First-principles data

r²SCAN+D3(BJ) run on C4H6Se4 (space group P21/c) (remark: doubtful: the cell's symmetry or starting geometry may have kept it from a lower structure) finished: density of states within about 0.4 eV of the Fermi level = 0.130 states/eV per atom, shear modulus (Hill average) = 9.34 GPa, Young's modulus (Hill average) = 23.80 GPa
DFT (PBEsol) run on Nb2NiAl3 (space group P63/mmc) finished: density of states within about 0.4 eV of the Fermi level = 0.484 states/eV per atom
HSE06+D3(BJ) run on TiTa2NbS8 (space group P2/m), [100], [001] shear strain component = +5.4% finished: density of states within about 0.4 eV of the Fermi level = 0.348 states/eV per atom, energy relative to the unstrained cell = 5.223 meV/atom, shear stress = 1.734 GPa
r2SCAN meta-GGA run on Sb2CrO2S3 (space group I4/mmm), antiferromagnetic order between adjacent (110) planes finished: density of states within about 0.4 eV of the Fermi level = 0.417 states/eV per atom, largest spin moment on one atom = 3.036 μB
r2SCAN meta-GGA run on Y2ScZn6Al6 (space group Fmmm), +1.2% strain applied along the [001] axis finished: density of states within about 0.4 eV of the Fermi level = 0.268 states/eV per atom, energy relative to the unstrained cell = 1.205 meV/atom, uniaxial stress, positive in tension = 1.582 GPa
rVV10 run on Pt4ZrSTe9 (space group Cm) finished: density of states within about 0.4 eV of the Fermi level = 0.337 states/eV per atom
DFT (PBEsol) run on Ag3Au5Al6 (space group Amm2), under an applied pressure of 7.5 GPa (remark: doubtful) finished: density of states within about 0.4 eV of the Fermi level = 0.183 states/eV per atom
HSE06 hybrid DFT run on Cu9In2Ge (space group P4/mmm), +2% biaxial strain in (110), no Poisson relaxation finished: density of states within about 0.4 eV of the Fermi level = 0.267 states/eV per atom, energy relative to the unstrained cell = 8.628 meV/atom, mean in-plane stress, positive in tension = 4.680 GPa
DFT (PBEsol) run on Ti2NbCu12 (space group I4/m), under an applied pressure of 10 GPa finished: density of states within about 0.4 eV of the Fermi level = 0.542 states/eV per atom
HSEsol run on V10NbW (space group C2/m), C2/m-ordered finished: density of states within about 0.4 eV of the Fermi level = 1.153 states/eV per atom
DFT (PBEsol) run on La6HfSc2 (space group C2/m), ordered C2/m structure with 67% unlike-atom pairs finished: density of states within about 0.4 eV of the Fermi level = 1.487 states/eV per atom, energy relative to the Immm order = 1.623 meV/atom
r²SCAN+rVV10 run on ordered Zr0.5Ti0.5Ni2Te3 (space group Pm) finished: density of states within about 0.4 eV of the Fermi level = 0.770 states/eV per atom
r2SCAN meta-GGA run on Fe5CoMn6 (space group Immm) finished: density of states within about 0.4 eV of the Fermi level = 0.720 states/eV per atom, spin polarisation near the Fermi level = -57.18 %, largest spin moment on one atom = 3.717 μB
DFT (PBEsol) run on Ag2ScAsSe4 (space group Imma) finished: density of states within about 0.4 eV of the Fermi level = 0.095 states/eV per atom
r2SCAN meta-GGA run on TaWRh4Ni2 (space group C2) finished: density of states within about 0.4 eV of the Fermi level = 0.620 states/eV per atom, energy relative to the Amm2 order = 1.270 meV/atom
DFT (PBEsol) run on Fe3N2 (space group I4/mmm), antiferromagnetic order between adjacent (110) planes finished: density of states within about 0.4 eV of the Fermi level = 1.060 states/eV per atom, largest spin moment on one atom = 2.007 μB, energy relative to the ferromagnetic start = 54.68 meV per Fe atom
PBEsol+SOC run on NbCo2 (space group P63/mmc), +1.6% biaxial strain in the (0001) plane finished: density of states within about 0.4 eV of the Fermi level = 1.470 states/eV per atom, largest spin moment on one atom = 0.860 μB, largest orbital moment on one atom, in size = 0.058 μB
DFT (PBEsol) run on Ni3GeSi2 (space group Pmm2), [001], [100] shear strain component = +2.25% finished: density of states within about 0.4 eV of the Fermi level = 0.299 states/eV per atom, energy relative to the unstrained cell = 2.127 meV/atom, shear stress = 2.535 GPa
GAM run on Co9ZnGa2 (space group P4/mmm), at 4 GPa finished: density of states within about 0.4 eV of the Fermi level = 1.472 states/eV per atom, spin polarisation near the Fermi level = -81.28 %, largest spin moment on one atom = 1.710 μB
r2SCAN meta-GGA run on HfMn2Al5 (space group I4/mmm) finished: density of states within about 0.4 eV of the Fermi level = 0.384 states/eV per atom, largest spin moment on one atom = 2.994 μB
r2SCAN meta-GGA run on Hf4Zn2Ga5 (space group P2/m) finished: density of states within about 0.4 eV of the Fermi level = 0.378 states/eV per atom
r²SCAN+D3(BJ) run on WNb3Se8 (space group P-6m2) finished: density of states within about 0.4 eV of the Fermi level = 0.562 states/eV per atom
WC run on CaCu4SbAs (space group Cmmm), under an applied pressure of 6 GPa finished: density of states within about 0.4 eV of the Fermi level = 0.232 states/eV per atom
HLE17 run on ordered Hf0.25Ti0.25Zr0.5Se2 (space group C2), with the lattice vectors of HfTiZr2S8 finished: density of states within about 0.4 eV of the Fermi level = 0.201 states/eV per atom